Calculated properties

PET-OMat-S (machine-learned potential) gives hcp cadmium (at 6 GPa) a lowest zone-center optical phonon frequency (negative if imaginary) of 73.52 cm⁻¹.